- PtCu$_2$Al$_3$ (Fmm2, #42): EAM (force field) Voigt–Reuss–Hill shear modulus 18.07 GPa, modulus of elasticity (Hill average) 50.60 GPa, isotropic Poisson ratio (VRH) 0.400, longitudinal wave velocity of the polycrystalline aggregate 3.780 km s⁻¹, polycrystalline transverse sound velocity 1.544 km s⁻¹, Debye temperature (elastic) 212.3 K
- B4 magnesium monosulfide: PET-MAD-S 1.6 (machine-learned potential) Voigt–Reuss–Hill shear modulus 19.70 GPa, modulus of elasticity (Hill average) 53.06 GPa, C$_{11}$ 87.32 GPa, C$_{12}$ 47.67 GPa, C$_{13}$ 41.29 GPa, C$_{33}$ 85.01 GPa
- indium(II) sulfide (P6$_3$/mmc, #194): MACE-MPA-0+D3(BJ) (machine-learned potential) Voigt–Reuss–Hill shear modulus 23.72 GPa, modulus of elasticity (Hill average) 58.98 GPa, C$_{11}$ 84.44 GPa, C$_{12}$ 30.26 GPa, C$_{13}$ 10.69 GPa, C$_{33}$ 75.71 GPa
- SnSi5 (Imm2): DFT (PBEsol) Voigt–Reuss–Hill shear modulus 51.80 GPa, modulus of elasticity (Hill average) 128.3 GPa, isotropic Poisson ratio (VRH) 0.238, calculated Vickers hardness (empirical relation) 7.822 GPa, longitudinal wave velocity of the polycrystalline aggregate 6.818 km s⁻¹
- cubic lead(II) titanate (Pm$\bar{3}$m, #221), optimized from Pm-3m input geometry: PBE+U Voigt–Reuss–Hill shear modulus 96.25 GPa, modulus of elasticity (Hill average) 244.7 GPa, isotropic Poisson ratio (VRH) 0.271, longitudinal wave velocity of the polycrystalline aggregate 6.205 km s⁻¹, polycrystalline transverse sound velocity 3.478 km s⁻¹; vs measured: PbTiO3 (P4mm): Young's modulus 81 GPa (298 K); PbTiO3 (phase not stated): Poisson's ratio 0.2 (approximate, ceramic with PbTiO3 main phase)
- YAlN$_2$ (P3m1, #156): DFT (PBEsol) Voigt–Reuss–Hill shear modulus 42.57 GPa, modulus of elasticity (Hill average) 115.8 GPa, C$_{11}$ 200.0 GPa, C$_{12}$ 92.69 GPa, C$_{13}$ 113.8 GPa
- zinc-blende tin monocarbide (F$\bar{4}$3m, #216): DFT (PBE) Voigt–Reuss–Hill shear modulus 80.66 GPa, modulus of elasticity (Hill average) 195.2 GPa, C$_{11}$ 183.6 GPa, C$_{12}$ 76.59 GPa, C$_{44}$ 106.2 GPa
- TaNbN$_2$ (Imm2, #44): SevenNet-l3i5+D3(BJ) (machine-learned potential) Voigt–Reuss–Hill shear modulus 160.8 GPa, modulus of elasticity (Hill average) 407.9 GPa, isotropic Poisson ratio (VRH) 0.268, longitudinal wave velocity of the polycrystalline aggregate 6.589 km s⁻¹, polycrystalline transverse sound velocity 3.709 km s⁻¹, Debye temperature (elastic) 557.2 K